[HSE06 hybrid DFT] Cs2 Hg3 I8 [Cm], neutral point defect V_{I} (site 2 of 5), 26-atom cell, from the pure elements (remark: doubtful: it includes the strain energy of another functional's geometry): formation energy = 1.80 eV
[HSE06 hybrid DFT] O6 Sb1 Sr2 Tl1 [R-3], neutral point defect H_{i}, 30-atom cell, from the pure elements (remark: doubtful: it includes the strain energy of another functional's geometry): formation energy = 0.15 eV
[SCAN+rVV10] Al1 As2 Ga3 Sb2 [Pm], neutral point defect Al_{Sb} (next to 4 Ga), 32-atom cell, from the pure elements (remark: doubtful: it includes the strain energy of another functional's geometry): formation energy = 1.47 eV
[DFT (PBEsol)] Cd1 Hg1 Se3 Zn1 [P3m1], neutral point defect Se_{Hg} (site 1 of 2), 36-atom cell, from the pure elements: formation energy = 1.57 eV
[r2SCAN meta-GGA] GeSi6C [Pmm2], neutral Si vacancy (site 4 of 6), 32-atom cell, from the pure elements: formation energy = 2.69 eV
[HSE06 hybrid DFT] N3 Ta1 W2 [P3m1], neutral point defect V_{N} (site 4 of 6), 48-atom cell, from the pure elements (remark: doubtful: it includes the strain energy of another functional's geometry): formation energy = 0.95 eV
[r2SCAN+SOC] La8 P3 Se5 [R-3m], neutral point defect V_{Se} (site 2 of 3), 32-atom cell, from the pure elements (remark: doubtful: it includes the strain energy of another functional's geometry): formation energy = 5.16 eV
[vdW-DF-cx] α-NbO2 [I41/a], neutral Nb vacancy (site 2 of 2), 48-atom cell, Nb-rich (remark: doubtful: it includes the strain energy of another functional's geometry): formation energy = 3.20 eV
[HSE06 hybrid DFT] Ir1 Ni1 Sr1 Zn1 [R3m], neutral point defect V_{Sr}, 32-atom cell, from the pure elements (remark: doubtful: it includes the strain energy of another functional's geometry): formation energy = 2.45 eV
[r2SCAN+rVV10] Ca2LaFeO6 [R-3], neutral H interstitial, 40-atom cell, from the pure elements (remark: not the ground state): formation energy = -0.79 eV
[DFT-LDA] Al1 As3 Ga6 P4 [Imm2], neutral point defect V_{Ga} (site 5 of 6), 28-atom cell, from the pure elements (remark: doubtful: it includes the strain energy of another functional's geometry): formation energy = 3.89 eV
[optB86b-vdW] Ti4Pt4GeSi3 [I-42m], neutral Cu interstitial, 24-atom cell, from the pure elements (remark: doubtful: it includes the strain energy of another functional's geometry): formation energy = 1.34 eV
[r2SCAN meta-GGA] Ag1 Al6 Ca1 [P4/mmm], neutral point defect Al_{Ca}, 32-atom cell, from the pure elements: formation energy = 2.89 eV
[PET-MAD-S 1.6 (machine-learned potential)] NbMo3S4Se4 [Pmm2], neutral Se-on-Mo antisite (site 1 of 3), 24-atom cell, from the pure elements (remark: doubtful: it includes the strain energy of another functional's geometry): formation energy = 5.65 eV
[r2SCAN+D3(BJ)] As1 Au1 O3 [C2/m], neutral point defect V_{O} (2-fold site), 30-atom cell, from the pure elements: formation energy = 3.32 eV
[PET-OMat-S (machine-learned potential)] Mg1 O4 Si1 Zn1 [C2/m], neutral point defect V_{Mg} (site 1 of 2), 28-atom cell, from the pure elements: formation energy = 8.06 eV
[MACE-MPA-0 (machine-learned potential)] Ba2 Bi1 Cu1 O6 [I4/mmm], neutral point defect V_{Bi}, 40-atom cell, from the pure elements (remark: doubtful: it relaxed to a cell whose proportions differ from the given one's by over 8%): formation energy = 6.12 eV
[MACE-MPA-0 (machine-learned potential)] Ca2BiTaO6 [R-3], neutral O vacancy, 30-atom cell, from the pure elements (remark: doubtful: the cells may differ in a second way, such as a distortion that only some of them made, so their differences needn't come from the stated change): formation energy = 4.33 eV
[rMS-RPBEl] WRhPt14 [P4/mmm], neutral W-on-Pt antisite (site 2 of 5), 32-atom cell, from the pure elements (remark: doubtful: it includes the strain energy of another functional's geometry): formation energy = -0.29 eV
[HSE06+D3(BJ)] Zr2Pd3Te10 [P-1], neutral Te vacancy (site 3 of 5), 30-atom cell, from the pure elements (remark: doubtful: it includes the strain energy of another functional's geometry): formation energy = 0.47 eV
[DFT (PBEsol)] N1 Sn1 Ti3 [Cmcm], neutral point defect V_{Sn}, 30-atom cell, from the pure elements: formation energy = 3.00 eV
[HSE06 hybrid DFT] CsRb3K2Bi2 [P3m1], neutral K-on-Rb antisite (next to 4 Bi, 1 Cs, 3 K and 3 Rb), 32-atom cell, from the pure elements: formation energy = -0.02 eV
[r2SCAN+D3(BJ)] Al2 As6 Ga3 In1 [P1], neutral point defect V_{Al}, 36-atom cell, from the pure elements: formation energy = 4.35 eV
[HSE06 hybrid DFT] Ca1 Hg1 P2 Sr1 [Cmc2_1], neutral point defect P_{Hg}, 30-atom cell, from the pure elements (remark: doubtful: it includes the strain energy of another functional's geometry): formation energy = 1.85 eV